Simulation summary

Compound & Symmetry & Method & Result \\
\hline
LiAl(CN2)2 & C2/m & r2SCAN+rVV10 & calculated smallest direct band-gap energy Eg,dir 4.17 eV \\
Y2O2(CN2) & P-3m1 & HSE06 & calculated smallest direct band-gap energy Eg,dir 5.20 eV \\
tantalum molybdenum nickel silicide Ta3MoNi4Si4 & Pm & r2SCAN & mass density 10.43 g cm⁻³; E_hull (compound itself excluded from the hull) -1 meV atom⁻¹; cohesive energy (E_coh) 6.23 eV/atom; N(EF) 0.49 per eV per atom \\
calcium perrhenate & P4/nnc & r2SCAN & electronic contribution to the dielectric constant 2.63; lowest optical phonon frequency ω_opt(Γ) 52 1/cm; ω_max(Γ) with LO–TO splitting 1023 1/cm \\
actinium technetium silicide AcTc2Si2 & I4/mmm & linear response in PBEsol & electron-phonon coupling constant λ 0.62 \\
intermetallic MgAuIn & Pnma & r2SCAN & mass density 9.02 g cm⁻³; E_hull (compound itself excluded from the hull) 57 meV atom⁻¹; cohesive energy (E_coh) 2.92 eV/atom; N(EF) 0.30 per eV per atom \\
intermetallic YNi2Ir3 & P6/mmm & r2SCAN & magnetic moment per atom 0.00 μ_B/atom \\
intermetallic Ac2Cu & I4/mmm & anisotropic Eliashberg theory in PBEsol & critical temperature within the anisotropic Migdal–Eliashberg formalism 4.7 K \\
cubic magnesium hexafluorozirconate & - & r2SCAN, of the electrons alone, at long wavelengths & refractive index (RI) 1.400; optical anisotropy Δn 0.000 \\
lithium beryllium oxide Li6BeO4 & P-4m2 & r2SCAN & volume 7.6 Å³ per atom \\
barium yttrium silver selenide BaYAgSe3 & Cmcm & r2SCAN+rVV10 & CBM effective mass 0.68 mₑ \\
molybdenum cobalt boride MoCoB & Pnma & time-dependent LDA & energy of the dominant peak in the electron energy-loss spectrum from time-dependent DFT 26.7 eV \\
cesium silver palladium bromide CsAgPdBr6 & F-43m & r2SCAN+rVV10 & enthalpy of formation -0.68 eV/atom \\
TlGeF3 & Cm & rev-vdW-DF2 & mass density 5.55 g cm⁻³; E_hull (compound itself excluded from the hull) 31 meV atom⁻¹ \\
tungsten sulfoselenide & P-3m1 & a calculation of masses (PBEsol's bands fitted to HSE06's, with spin-orbit coupling) & assured electron density-of-states effective mass (HSE06) 1.98 mₑ \\
Ba2InO3Cl & P4/nmm & G₀W₀@r2SCAN & calculated G0W0 band gap to which the spectrum is shifted 3.89 eV; calculated G₀W₀ quasiparticle band gap 3.89 eV \\